Q: What does r2SCAN+rVV10 give for ZnHfCl₆ (No. 163)?
A: The electric field gradient V_zz at Zn is -0.058 ×10²¹ V/m², the Zn quadrupolar asymmetry parameter η_Q is 0.00, the magnitude of the Zn quadrupole coupling constant is 0.171 MHz, the highest-frequency Zn NQR line is 0.051 MHz, the electric field gradient V_zz at Hf is 1.32 ×10²¹ V/m² and the Hf quadrupolar asymmetry parameter η_Q is 0.00.

Q: What does r2SCAN+U give for Sr2DyPuO6 (P21/c)?
A: The electric field gradient V_zz at Sr is -5.30 ×10²¹ V/m², the Sr quadrupolar asymmetry parameter η_Q is 0.22, the magnitude of the Sr quadrupole coupling constant is 39.1 MHz and the highest-frequency Sr NQR line is 6.48 MHz.

Q: What does r2SCAN+rVV10 give for CsK₂Te₂ (No. 11)?
A: The electric field gradient V_zz at Cs is 3.83 ×10²¹ V/m², the Cs quadrupolar asymmetry parameter η_Q is 0.32, the magnitude of the Cs quadrupole coupling constant is 0.318 MHz and the highest-frequency Cs NQR line is 0.067 MHz.

Q: What does r²SCAN give for AcPd₂Al₃ (No. 191)?
A: The electric field gradient V_zz at Ac is 23.5 ×10²¹ V/m², the Ac quadrupolar asymmetry parameter η_Q is 0.00, the electric field gradient V_zz at Pd is -4.21 ×10²¹ V/m², the Pd quadrupolar asymmetry parameter η_Q is 0.00, the magnitude of the Pd quadrupole coupling constant is 67.2 MHz and the highest-frequency Pd NQR line is 20.1 MHz.

Task: estimate the r²SCAN result for Y₄CoSe₂S (No. 10).
Answer: electric field gradient V_zz at Co 4.90 ×10²¹ V/m², Co quadrupolar asymmetry parameter η_Q 0.43, magnitude of the Co quadrupole coupling constant 49.8 MHz, highest-frequency Co NQR line 10.5 MHz, electric field gradient V_zz at S -1.43 ×10²¹ V/m² and S quadrupolar asymmetry parameter η_Q 1

Q: What does r2SCAN+rVV10 give for ThSb2 (P4/nmm)?
A: The electric field gradient V_zz at Th is 8.19 ×10²¹ V/m², the Th quadrupolar asymmetry parameter η_Q is 0.00, the magnitude of the Th quadrupole coupling constant is 616 MHz and the highest-frequency Th NQR line is 185 MHz.

Task: estimate the r2SCAN+rVV10 result for YAgTe₂ (No. 5).
Answer: electric field gradient V_zz at Ag 6.21 ×10²¹ V/m², Ag quadrupolar asymmetry parameter η_Q 0.81, electric field gradient V_zz at Y -2.04 ×10²¹ V/m² and Y quadrupolar asymmetry parameter η_Q 0.43

Task: estimate the r²SCAN result for MgZrTa (No. 67).
Answer: electric field gradient V_zz at Mg -0.74 ×10²¹ V/m², Mg quadrupolar asymmetry parameter η_Q 0.52, magnitude of the Mg quadrupole coupling constant 3.55 MHz, highest-frequency Mg NQR line 1.02 MHz, electric field gradient V_zz at Zr 6.26 ×10²¹ V/m² and Zr quadrupolar asymmetry parameter η_Q 0.39

Task: estimate the r2SCAN+rVV10 result for K₃BrCl₂ (No. 164).
Answer: electric field gradient V_zz at Br 1.65 ×10²¹ V/m², Br quadrupolar asymmetry parameter η_Q 0.00, magnitude of the Br quadrupole coupling constant 12.3 MHz, highest-frequency Br NQR line 6.17 MHz, electric field gradient V_zz at Cl -0.30 ×10²¹ V/m² and Cl quadrupolar asymmetry parameter η_Q 0.00

Task: estimate the r²SCAN result for Gd₃ReO₇ (No. 63).
Answer: electric field gradient V_zz at Re -21.1 ×10²¹ V/m², Re quadrupolar asymmetry parameter η_Q 0.39, magnitude of the Re quadrupole coupling constant 992 MHz and highest-frequency Re NQR line 290 MHz

Q: What does r²SCAN give for Sc₃CuN (No. 63)?
A: The electric field gradient V_zz at Cu is 3.89 ×10²¹ V/m², the Cu quadrupolar asymmetry parameter η_Q is 0.41, the magnitude of the Cu quadrupole coupling constant is 20.7 MHz, the highest-frequency Cu NQR line is 10.6 MHz, the electric field gradient V_zz at N is -0.44 ×10²¹ V/m² and the N quadrupolar asymmetry parameter η_Q is 0.83.

Task: estimate the r2SCAN+rVV10 result for Sr₄Te₃I₂ (No. 12).
Answer: electric field gradient V_zz at I 6.97 ×10²¹ V/m², I quadrupolar asymmetry parameter η_Q 0.20, magnitude of the I quadrupole coupling constant 116 MHz and highest-frequency I NQR line 34.5 MHz